Calculated properties

r2SCAN+U+rVV10 shifted to the HSE06 gap run on VMgCsCl6 [C2, no. 5] finished: onset of direct absorption at 1 per μm = 3.10 eV, calculated onset above band gap = 0.09 eV, onset of direct absorption at 10 per μm = 4.60 eV, direct absorption at 589 nm = 0.00 per μm, efficiency of an ideal solar cell 0.5 μm thick by direct absorption = 1.2 %
DFT (r2SCAN) run on AgSrSi [P-6m2, no. 187] finished: electrons per atom (filled shells, Ag 4d) = 9.8, band centre from the Fermi level (filled shells, Ag 4d) = -5.18 eV, electrons per atom (filled shells, Si 3p) = 3.7, band centre from the Fermi level (filled shells, Si 3p) = -1.66 eV